formula  space group  method  mobility of electrons in the photodiode [cm²/(V s)]  mobility of holes in the photodiode [cm²/(V s)]
CuAlS2  R-3m  AMSET (on r2SCAN's bands)  227.2  62.6
MoYB4  Pbam  AMSET (on r2SCAN's bands)  364.2  471.9
BeCd4S5  I-4  AMSET (on HSE06's bands)  190.2  18.9
Ba2S3  I41md  AMSET (on HSE06's bands)  7.7  4.9